{"formula": "Al3InSb4", "sg": "R3m, No. 160", "xc": "PET-OMat-S (machine-learned potential)", "cell volume per atom [Å³/atom]": 31.7}
{"formula": "Ba3Ni2O9W", "sg": "P63/mmc, No. 194", "xc": "PBE+U", "cell volume per atom [Å³/atom]": 13.6}